Simulation summary

When a substitutional mercury impurity at the hafnium site in monoclinic HfO2 [P2_1/c] (M_tot = 1 μ_B at q = +1, M_tot = 0 μ_B at q = 0) is calculated with HSE06 (remark: the host also self-traps holes; such barriers missed their lab check, and real ones can be far lower), the classical hole trapping barrier from configuration-coordinate potential energy curves, defect charge 0 before capture is 0.02 eV and the non-radiative hole-capture barrier by Marcus theory, starting from charge state 0 is 0.00 eV. We ran r2SCAN on interstitial Fe in beta-Si3N4 [P63/m] (net spin 2 μB at charge -2 and 1 μB at charge -3) (remark: the same atoms are lower as another defect; may be a broken-symmetry spin state; such barriers missed their lab check, and real ones can be far lower) and found that its classical barrier to electron trapping by the defect in charge state -2, from configuration-coordinate curves is 0.20 eV and its Marcus electron-capture barrier, q = -2 is 0.17 eV. When a substitutional manganese impurity at the gallium site in wurtzite GaN (M_tot = 4 μ_B at q = 0, M_tot = 5 μ_B at q = -1) is calculated with DD-r²SCAN (remark: from an extrapolated curve; such barriers missed their lab check, and real ones can be far lower), the classical hole trapping barrier from configuration-coordinate potential energy curves, defect charge -1 before capture is 0.55 eV. When a substitutional calcium impurity at the silicon site in 4H-SiC (Si(k) site, total magnetization 1 μ_B (q = +1) and 2 μ_B (q = 0)) is calculated with HISS (remark: the spin is unsure; may be a broken-symmetry spin state; from an extrapolated curve; such barriers missed their lab check, and real ones can be far lower), the classical hole trapping barrier from configuration-coordinate potential energy curves, defect charge 0 before capture is 0.08 eV.